## near-interface H interstitial in the m-HfO2(001)/a-SiO2 stack, 6.3 Å into the amorphous SiO2 from interface 1, bonded to 1 O at charge +1, bonded to 1 Si at charge -1
HSE06 hybrid DFT results
remark: one site in one model; its depth differs with its charge; this method missed its lab check
(+1/-1) charge transition level above the VBM of monoclinic HfO2: 3.94 eV
EC(m-HfO2) − E(+1/-1): 1.74 eV
(+1/-1) charge transition level above the VBM of amorphous SiO2: 4.49 eV
EC − Et (+1/-1, a-SiO2): 2.98 eV